Computed values

crystal  symmetry  case  functional  remark  result
CdZn2Be2S5  P1  P-for-S substitution  r2SCAN+rVV10, against HSE06's band edges  -  trap depth of the deepest defect level, relative to the nearest band edge 1.29 eV; acceptor ionization energy 1.29 eV; classical capture barrier height in the configuration coordinate diagram 3.41 eV; acceptor PL peak energy 2.29 eV
NaLaSe2  R-3m  As on Se's site  r2SCAN+rVV10, against HSE06's band edges  -  trap depth of the deepest defect level, relative to the nearest band edge 1.11 eV; position of the defect's donor level below E_CBM 2.39 eV; dopant acceptor level above the VBM 1.11 eV
In3AlSb4  P-43m  interstitial H  r2SCAN+rVV10, against HSE06's band edges  -  trap depth of the deepest defect level, relative to the nearest band edge 0.39 eV; position of the defect's donor level below E_CBM 0.45 eV; acceptor ionization energy 0.39 eV; E_f(H_i⁺, E_F = E_VBM) 1.46 eV
Ge3I4Br2  C2/m  Te-for-I substitution  r2SCAN+rVV10, against HSE06's band edges  -  trap depth of the deepest defect level, relative to the nearest band edge 0.49 eV; position of the defect's donor level below E_CBM 2.35 eV; dopant acceptor level above the VBM 0.49 eV
Rb3TlCu2Nb2O2Te6  P21  Sb-for-Te substitution  r2SCAN, against HSE06's band edges  -  trap depth of the deepest defect level, relative to the nearest band edge 0.77 eV; acceptor ionization energy 0.77 eV
Pd2S3  Pmmn  H interstitial  r2SCAN+rVV10, against HSE06's band edges  -  trap depth of the deepest defect level, relative to the nearest band edge 0.34 eV; position of the defect's donor level below E_CBM 0.34 eV; acceptor ionization energy 0.74 eV; E_f(H_i⁺, E_F = E_VBM) 1.00 eV
N2O  Pnma  C-for-N substitution  r2SCAN+rVV10, against HSE06's band edges  -  trap depth of the deepest defect level, relative to the nearest band edge 3.55 eV; position of the defect's donor level below E_CBM 7.63 eV; acceptor ionization energy 4.12 eV; classical capture barrier height in the configuration coordinate diagram 13.86 eV; acceptor PL peak energy 3.85 eV
orthorhombic inverse perovskite Ca3SiO  Pnma  Ag-for-Ca substitution  a hydrogen-like model (on r2SCAN's band mass)  a hydrogen-like estimate  trap depth of the deepest defect level, relative to the nearest band edge 0.00 eV; Ag acceptor level above the valence band maximum 0.00 eV